compound  symmetry  case  functional  γ_surf [J/m²]
Ca2Ni2GaC(100) surface  #71  8.0-Å-thick slab  DFT-PBEsol  1.5
SrAu2AgZn2(11-20) surface  #164  8.9-Å-thick slab  r2SCAN+D4  1.0